First-principles data

RhCo3 in P-6m2 | PBEsol | D(E) averaged from about 0.2 eV below to about 0.2 eV above EF: 0.993 states/eV per atom | Fermi velocity averaged over the Fermi surface: 3.264 10⁵ m/s | spin polarization near EF: -36.18 % | max. atomic spin moment ms: 1.825 Bohr magnetons
Pb3HgTe4 in R3m | PBE (remark: doubtful: the gap is so narrow that the bands may be inverted) | hole conductivity effective mass (directional harmonic mean): 0.458 m_0
Ta4ZrCN4 in R3m, under 7.5 GPa pressure | SevenNet-l3i5 (machine-learned potential) | mean atomic volume: 11 Å³/atom
TaSe4 in P4/mcc | r2SCAN | D(E) averaged from about 0.2 eV below to about 0.2 eV above EF: 0.234 states/eV per atom | VRH shear modulus G: 39.35 GPa | E_Hill: 95.74 GPa | elastic modulus C11: 126.6 GPa | elastic modulus C12: 29.09 GPa | elastic modulus C13: 12.59 GPa
In4PSb3 in P3m1 | PBE+D3(BJ) | formation energy: 0.0 eV per atom
SrPbZr2O6 in Pmm2 | PBE | mean atomic volume: 15 Å³/atom
Hf2Se3S, sheet | revTPSS | electron band mass: 0.32 m_0
ordered In0.75Ga0.25N in Cm, -2.4% equibiaxial strain in (100) | GFN1-xTB (tight binding) | strain energy: 8.981 meV atom⁻¹ | mean in-plane stress (negative in compression): -3.824 GPa